Simulation summary

Compound & Symmetry & Case & Theory & Remark & Result \\
\hline
As8 B2 C8 Hg1 & P-3m1 & - & HSE06+D3(BJ) & - & theoretical E$_{gap}$ 0.70 eV \\
Ba2 Cd1 Zn1 & P4/mmm & - & DFT-PBEsol & - & ΔE$_{f}$ -0.21 eV atom⁻¹ \\
In5 N3 P2 & R-3m & - & r2SCAN+SOC & - & ΔE$_{f}$ 0.17 eV atom⁻¹ \\
Ba1 Pd1 Si1 Zn2 & I4mm & - & AM05 & - & ΔE$_{f}$ -0.40 eV atom⁻¹ \\
hexagonal zinc telluride & P6$_{3}$mc & -2.4% (10-10) biaxial strain & DFT-PBEsol & - & strain energy per atom 9.759 meV/atom; average of the two in-plane principal stresses (tension taken as positive) -2.376 GPa \\
Mo2 S5 Te1 W1 & Cm & - & SCAN+rVV10 & - & volume per atom 19.5 Å³/atom \\
In5Ga2Sb3As4 & R3m & -3.6% uniaxial strain along [0001] & hybrid DFT (HSE06) & - & volume per atom 29.1 Å³/atom \\
BeZnO2 & I-42d & - & DD-RSH-CAM & - & theoretical E$_{gap}$ 6.25 eV \\
BaLaPd2Sb2 & P-3m1 & - & DFT (r2SCAN) & - & electronic density of states near the Fermi level (within about 0.2 eV) 0.297 states/eV per atom; Drude plasma energy ħω_p averaged over directions 3.249 eV; Drude plasma frequency for light polarized in the basal plane 3.966 eV; Drude plasma frequency for light polarized along c 0.455 eV; product of resistivity and electron mean free path, averaged over directions 31.15 10⁻¹⁶ Ω m²; resistivity–mean free path product in the basal plane 20.91 10⁻¹⁶ Ω m² \\
Ag2 In1 Sb2 Sn1 & R3m & - & DFT-PBEsol & - & K$_{0}$ 66 GPa \\
Hf3CN2 & P-3m1 & - & DFT-PBEsol & without LO-TO splitting & highest-frequency Γ mode without LO–TO splitting 611 cm^-1 \\
Nb2CoIr3 & R-3m & - & SevenNet-0 (machine-learned potential) & without LO-TO splitting & highest-frequency Γ mode without LO–TO splitting 298 cm^-1 \\
bismuth fluoride & Cmcm & - & BEEF-vdW & without LO-TO splitting & highest-frequency Γ mode without LO–TO splitting 395 cm^-1 \\
RbCsAu4P2 & I-4m2 & - & PET-OMat-S (machine-learned potential) & - & ΔE$_{f}$ -0.47 eV atom⁻¹ \\
Ta3MoZn2C2 & P3m1 & - & DFT (r2SCAN) & - & theoretical E$_{gap}$ 0.00 eV \\
Ge4 N8 Si1 Sn1 & R3m & - & DFT-PBEsol & doubtful: two programs disagree under PBEsol & ΔE$_{f}$ -0.14 eV atom⁻¹ \\
Ga1 Mg1 Se2 Te2 Tl1 & C2 & - & DFT (r2SCAN) & - & theoretical minimum direct energy gap 0.868 eV \\
Cd1 Sb1 Sc1 Te1 & R3m & - & DFT (r2SCAN) & - & lowest zone-center optical phonon frequency (negative if imaginary) 28.60 cm^-1 \\
MgYZn2In & F222 & - & hybrid DFT (HSE06) & - & volume per atom 21.2 Å³/atom \\
Mg2PbGeP4 & I-4 & - & DFT (r2SCAN) & - & electron effective mass 0.40 m0 \\
Cs1 K1 Na2 Te2 & P-3m1 & - & PET-OMAD-S+D3(BJ) (machine-learned potential) & - & ΔE$_{f}$ -1.01 eV atom⁻¹ \\
Ba1 O3 Sr2 & Immm & - & DFT-PBEsol & - & K$_{0}$ 87 GPa \\
Mg1 O6 Pd3 & Cmmm & - & hybrid DFT (HSE06) & - & theoretical minimum direct energy gap 1.341 eV \\
C1 Ge3 Si6 & R3m & - & r2SCAN+SOC & - & volume per atom 18.9 Å³/atom \\